| Compound | Space group | Method | Result |
|---|---|---|---|
| SrCa3Ag4 | P4/mmm | r²SCAN | mean net atomic charge of Sr from Bader analysis 1.28 e; mean net atomic charge of Ca from Bader analysis 1.34 e; mean net atomic charge of Ag from Bader analysis -1.32 e |
| Ni$_{15}$In$_{4}$Si | No. 123 | r²SCAN | mean net atomic charge of Ni from Bader analysis -0.18 e; mean net atomic charge of In from Bader analysis 0.55 e; mean net atomic charge of Si from Bader analysis 0.45 e |